Calculated properties

Compound, System, Functional, Remark, Result
free-standing (111)-cut slab of CaF₂-type CeO2 (Fm-3m) containing 5 cation planes, replacement of 3 O by 2 N at an areal density of 1 per 51 Å² on each face, LDA on r²SCAN+rVV10 geometries, not checked against measurements, "surface energy γ (mean of both faces, relative to the crystal and free NH3 and H2O at 0 K) 2.75 J/m2; energy relative to the bulk cubic (fluorite, Fm-3m) phase and free NH3 and H2O at 0 K 874.8 meV per cation; reaction energy per 3 O replaced by 2 N in the bare film, consuming NH3 and releasing H2O (negative if favorable) 5.503 eV; magnitude of the vacuum-level step across the film 0.00 eV"
InGaAs2, "recoiling As atom, CuAu-ordered zinc blende structure, bonded to 2 Ga and 2 In, 144-atom cell at 0 K, kicked along [-1 0.89 0.53], 12° from pointing at a bonded neighbour, on a line that passes 0.5 Å from the Ga atom 2.4 Å ahead, one trajectory after a recoil of 10.9 eV", r²SCAN molecular dynamics, -, E_pot(t = 7.3 fs) − E_pot(perfect crystal) 0.98 eV; E_pot(t = 9.52 fs) − E_pot(perfect crystal) 1.78 eV; E_pot(t = 11.85 fs) − E_pot(perfect crystal) 2.90 eV; E_pot(t = 20.59 fs) − E_pot(perfect crystal) 6.09 eV; E_pot(t = 27.65 fs) − E_pot(perfect crystal) 3.99 eV; E_pot(t = 40.87 fs) − E_pot(perfect crystal) 2.89 eV
surface reaction CH3OH_ads → CH3_ads + OH_ads on Ir(211) with a F precoverage of 12.8 × 10¹⁴ atoms/cm², lateral cell area: 1.09 nm², RPBE//rev-vdW-DF2, "not checked against measurements; the layer rearranges into a higher form than its reference, and a lower one may exist", "surface reaction energy ΔE, each adsorbate in its own cell 1.69 eV"
"regular C-C bond near the SiO2/4H-SiC interface (polar faces, model 4)", "1.1 Å into the 4H-SiC from interface 1, the Si face, (0001), of 4H-SiC against SiO2, total charge 0, reaction: C-C + H2O → C-OH + H-C", HSE06 + transition-state theory with a kT/h prefactor, one path at one site in one model; not checked against measurements, "decadic logarithm of the forward rate constant in 1/s, corrected for zero-point energy, at 125 °C -29.2; decadic logarithm of the forward rate constant in 1/s, corrected for zero-point energy, at 400 °C -11.7; log10(k_rev/s⁻¹) with zero-point energy correction at 125 °C -14.9; log10(k_rev/s⁻¹) with zero-point energy correction at 400 °C -3.3"
a free-standing (111) film of 5 cation layers cut from monoclinic (P21/c) ZrO2, "at -3% biaxial strain, bare", one-shot HSE06 on r²SCAN+rVV10 orbitals and geometries, not checked against measurements; the k-mesh can miss a band edge, electron affinity referenced to the mean vacuum level of the two surfaces 2.28 eV
gaseous GaMe2(iPr-amd), "name: (N,N'-diisopropylacetamidinato)dimethylgallium", G0W0@ωB97X-D3(BJ)//ωB97X-D3(BJ), not checked against measurements, "EB of occupied level 26 (numbered from the HOMO, degenerate levels grouped) 24.4 eV; EB of occupied level 27 (numbered from the HOMO, degenerate levels grouped) 24.5 eV; EB of occupied level 28 (numbered from the HOMO, degenerate levels grouped) 25.1 eV; EB of occupied level 29 (numbered from the HOMO, degenerate levels grouped) 26.8 eV; EB of occupied level 30 (numbered from the HOMO, degenerate levels grouped) 29.2 eV"
Al(CH3CH(CH2)CH3)(Cp)* → Al(CH3CH(CH2)CH3)* + (Cp)* at the Al-terminated NiAl(100) surface, -, harmonic transition-state theory on optB88-vdW//rev-vdW-DF2, "the same calculation in rev-vdW-DF2 missed its lab check on barriers; no saddle, as the path falls straight to the products", "log10 of the reverse rate constant in s⁻¹ at 300 °C, per site at unit coverages 1.4"
amorphous In-Zn oxide (In:Zn = 1:3), "O atom (neighbours Zn at 1.91 Å (which has 4 O), Zn at 1.92 Å (4 O), In at 2.09 Å (6 O)), defect-free, quenched sample 6", LAK ΔSCF on r²SCAN geometries, not checked against measurements; a learned potential made the glass, oxygen 1s core-level binding energy minus its mean value in the film without defects -0.22 eV
"cleavage of the B-N bond of the cluster B(NH2)(OH)-NHB(NH2)2 (BN model) by water with H3PO4 participating, in aqueous media", "extra explicit waters: 3, etchant: 1 M, mechanism: associative", ωB97M-V/C-PCM//B3LYP-D4, this method missed its lab check, ΔG(separated reactants → product complex) at 25 °C -45.4 kJ mol⁻¹
wurtzite AlN, "complex formed by a C substitutional on N and a Ca substitutional on Al, charge +1, spin 1/2, about Cs symmetry, nucleus: Al with 4 N at 1.85 to 1.91 Å, 1.91 Å from the atom with the most spin, mean of 2 alike", HSE06, "this charge is never the stable one; the sign means little, as η is near 1", ²⁷Al quadrupolar coupling constant 6.38 MHz; asymmetry of the EFG tensor 0.90
"NH3-assisted Si(NHSiH3)(NH2)2-NHSiH3 + H2O reaction (aqueous Si–N cleavage, silicon nitride cluster model)", "extra explicit waters: 3, etchant: 1 M, mechanism: associative", ωB97M-V/SMD//B3LYP-D4, this method missed its lab check, "electronic energy of the pre-reaction complex with respect to the separated reactants -38.0 kJ mol⁻¹; electronic energy of the first transition state (Si–O bond formation with hydrogen transfer) with respect to the isolated reactants 2.6 kJ mol⁻¹; first-intermediate (adduct) electronic energy relative to the free reactants -14.3 kJ mol⁻¹; ΔE(TS2, 2 H transfers) relative to separated reactants -6.2 kJ mol⁻¹; electronic energy of the second reaction intermediate (adduct) measured from the reactants at infinite separation -75.2 kJ mol⁻¹; electronic energy of the third transition state (2 hydrogen transfers) with respect to the isolated reactants -10.2 kJ mol⁻¹"
amorphous fluorinated silicon oxide (SiOF) with 7 at.% fluorine (simulation cell Si36F8O68), "reaction Si-O + H2S → Si-SH + H-O of one molecule with one Si-O bond, at the bond giving the lowest saddle point located", PBE0-D3(BJ) on r²SCAN+rVV10 geometries, "barely checked against measurements; the glass is a bond-switching model; probably about 0.2 eV too low, to judge by coupled cluster on molecules", ETS − E(lowest state of the molecule beside the bond) 1.72 eV
bromine-passivated Ge(100)-2×1 surface with one bromine atom on each dimer atom, "etch step (*Ge)2(*GeBr)GeBr + H2O(g) + H2O(g) → (*Ge)2(*GeBr)Ge(OH) + HBr(g) + H2O(g) (H2O replacing Br, with a second H2O as the proton's relay), 1.28 nm² slab model", r²SCAN+rVV10, the saddle may be that of another motion, zero-point contribution to the activation barrier measured from the adsorbed reactant -0.03 eV; vibrational zero-point correction to the saddle-point energy relative to the infinitely separated reactants 0.11 eV
bare Ni(100), "etch step CF4(g) → CF3 (on 3 Ni) + F (on 2 Ni) (CF4 breaking its C-F bond), 0.96 nm² cell", r²SCAN+rVV10, not checked against measurements, activation energy from the adsorbed state 1.39 eV; TS energy relative to separated reactants 1.16 eV; backward reaction barrier 2.50 eV; overall barrier (largest rise from any state to a later one) 1.39 eV
"hydroxylated α-Al2O3(1-102), with 4.1 terminal OH and 4.1 bridging OH per nm²", "etch step *Al + *OH + HF(g) + H2O(g) → *Al-F + H2O(g) + H2O(g) (HF turning OH into H2O, with H2O as the proton's relay), 1.22 nm² cell", RPBE//r²SCAN+rVV10, not checked against measurements; a higher saddle may lie on the way; the barrier may be largely the molecule's release from another site; the saddle covers only a later part of the step, "activation energy from the adsorbed state 0.78 eV; barrier height relative to the separated reactants -0.77 eV; overall energy barrier (largest increase from any state to a subsequent one, including desorption) 2.11 eV"
rock-salt MgO, "complex formed by a F substitutional on O and a F substitutional on O, charge +1, spin 1/2, about D2h symmetry, nucleus: O with 6 Mg at 2.09 to 2.12 Å, 3.64 Å from the atom with the most spin, mean of 8 alike", HSE06, this charge is never the stable one, ¹⁷O A_iso -15.0 MHz; ¹⁷O dipolar hyperfine coupling T (A∥ = a_iso + 2T) -0.32 MHz; atomic spin population (Voronoi partitioning) 0.004 electrons; spin-up minus spin-down s occupation in the atom's PAW sphere 0.002 electrons; Np↑ − Np↓ in the atom's PAW sphere 0.001 electrons
a-InGaZnO4 (cooling rate 3 K/ps), "Ga atom (bonded to 4 O at 1.80 to 1.88 Å), pristine structure from quench run 6", LAK on r²SCAN geometries, such values missed their lab check; a learned potential made the glass, ⁷¹Ga quadrupolar coupling constant C_Q 18.1 MHz
amorphous In-Ga-Zn oxide (In:Ga:Zn = 1:1:4), "O atom (bonded to 1 Ga and 2 Zn; 3.03 Å from the defect) at an O vacancy (charge 0; the missing O was bonded to 1 In and 2 Zn; nearest metals Zn at 1.6 Å, Zn at 1.7 Å, In at 1.8 Å, Zn at 2.8 Å and In at 3.0 Å)", LAK on r²SCAN geometries, such values missed their lab check; a learned potential made the glass, oxygen-17 quadrupolar coupling C_Q 4.06 MHz
OH⁻ attack on a Si(OH)F2-OSiH3 cluster representing SiO2 with Si–O bond rupture in aqueous medium, "no additional explicit waters, 1 M etchant, associative pathway", LC-ωPBE-D3(BJ)/SMD//B3LYP-D4, this method missed its lab check; the change with temperature is unreliable; with so few waters the barrier may be far off, lg(k/s⁻¹) per bond from Eyring theory at 80 °C and c(etchant) = 1 mol/L 1.6
surface-hydroxylated anatase TiO2(001) (4.7 OH_t/nm²), "O atom (in C4H11O3Ti; bonded to H and Ti; accepting an H bond from O, donating an H bond to O) of the adsorbed product of the step O-Ti(OEt)3* + H2O → O-Ti(OH)(OEt)2* + EtOH (earlier: Ti(OEt)4 monomer binds at O-H and loses OEt as EtOH), areal coverage of 0.78 per square nanometer", HSE06 ΔSCF on r²SCAN+rVV10 geometries, not checked against measurements; the real surface's full reconstruction is left out; the product may have lower forms, XPS chemical shift of O 1s vs. O bonded to 2 H in H2O(g) -3.36 eV
AlSb (F-43m) with Se on 1.56% of the Sb sites (2.7×10²⁰ cm⁻³), "periodic array of neutral dopants, at the undoped r2SCAN+rVV10 lattice, no spin-orbit coupling", TASK on r²SCAN geometries, not checked against measurements; its carriers are neither clearly free nor bound, CBM-referenced L-valley energy of the dopant-free host 0.373 eV; position of the Γ conduction-band minimum relative to Ec before doping 0.956 eV
amorphous GaZnO_x (Ga/Zn = 5/1), "Ga atom (with a share of the trapped electrons; neighbours O at 1.85, 1.94, 2.01 and 2.19 Å; nearest metal Ga at 2.49 Å; 1.51 Å from the defect) at an O vacancy (charge 0; the missing O was bonded to 3 Ga; nearest metals Ga at 1.5 Å, Ga at 1.5 Å, Ga at 2.0 Å, Ga at 3.2 Å and Zn at 3.3 Å)", r²SCAN ΔSCF, not checked against measurements; a learned potential made the glass, gallium 2p core-level binding energy minus its mean value in the film without defects -0.70 eV
"initially bare Mo(211), after adsorbing 2.1 N per nm²", "reaction NH3(g) → N(surface) + 3/2 H2(g), 0.97 nm² cell", RPBE//r²SCAN+rVV10, r2SCAN+rVV10 missed its lab check; its electronic state is in doubt; r2SCAN+rVV10's magnetism here may be an artefact, average ΔE of reaction over the coverage range from zero to the present coverage -0.30 eV
rhombohedral LaAlO3, "N substitutional on O, net spin moment: 0 μB for charge +3, 1 μB for charge +2, metastable defect configuration for charge +3", DD-r²SCAN, one charge is never the lowest (negative U), (3+/2+) thermodynamic transition level above the valence band edge 0.89 eV; (3+/2+) thermodynamic transition level below the conduction band edge 5.35 eV